At the DFT-r2SCAN level, an O atom (bonded to 1 In and 2 Ga; to 2 In and 2 Ga without the defect; 3.88 Å from the defect) at interstitial H (charge -1; as a hydroxyl; nearest metals In at 2.5 Å, In at 2.7 Å, Zn at 2.8 Å, In at 2.8 Å and In at 3.1 Å) in amorphous InGaZnO4 of low density (5.24 g/cm³) (remark: such values missed their lab check; a learned potential made the glass; metals trap two of the electrons, and in HSE06 such forms are almost never as stable as charge +1; includes a lasting rearrangement of the glass) shows a C_Q(¹⁷O) of 5.65 MHz and an EFG asymmetry parameter η of 0.84.